At the HSEsol level, monoclinic Ta₅Mo intermetallic (No. 12) shows a density of states within about 0.4 eV of the Fermi energy of 0.816 states/eV per atom.

At the r2SCAN+D3(BJ)-ATM level, As-site Si (SiAs) (site 1 of 2) in rhombohedral Ga₅N₂As₂Sb (No. 160) (1 out of 8) shows a ΔE_sub of 1.15 eV.

At the r2SCAN+rVV10 level, a neutral Ni vacancy (VNi) in tetragonal WRu₂Ni intermetallic (No. 123) (vs. pure elements, 32 atoms/cell) shows an energy of formation of 3.18 eV.

At the DFT-PBEsol level, the (112̄0) facet of trigonal Ru₃RhPt₂ intermetallic (No. 156) (d_slab = 5.4 Å) shows a work function of 4.92 eV.

At the DFT-r2SCAN level, rhombohedral Mg₄NiAu₂ intermetallic (No. 166) shows a formation energy per atom of -0.42 eV atom⁻¹.

At the DFT-r2SCAN level, the (110) surface of TiTa2Ru4Al (P4/mmm) (6.6 Å film) shows a density of states within about 0.2 eV of the Fermi energy of 0.659 states/eV per atom.

At the HSEsol level, the (001) surface of RuInO4 (P2/c) (10.4 Å film) (remark: not the ground state) shows a net spin moment of 0.33 μB per atom.

At the DFT-HSE06 level, the (1 1 0) facet of tetragonal CaSn₂S₃ (calcium tin sulfide) (No. 139) (d_slab = 11.4 Å) shows a calculated VBM–CBM gap of 2.02 eV.